At the HISS level, the (110) face of ordered InP$_{0.5}$Sb$_{0.5}$ (I$\bar{4}$2d, #122) (film thickness 8.8 Å) shows a CBM depth below vacuum of 3.7 eV.

At the r2SCAN level, the (010) face of W$_{2}$RuSe$_{4}$ (P$\bar{1}$, #2) (film thickness 13.2 Å) shows a CBM depth below vacuum of 4.4 eV.

According to TM, the (010) face of GaAl$_{3}$P$_{2}$Sb$_{2}$ (Cm, #8) (film thickness 10.3 Å) has a CBM depth below vacuum of 4.4 eV.

At the HSE12s level, the (0001) surface of trigonal Na3InCl6 (P-31c) (18.5 Å film) shows a CBM depth below vacuum of 4.1 eV.